Computed values

Sn2Hg2AgCu3Te8 (space group C2, monoclinic) / HSE12 (remark: doubtful: it includes the strain energy of another functional's geometry) / mixing energy relative to Cu2HgSnTe4 and Ag2HgSnTe4 in the I-42m structure: 2.186 meV/atom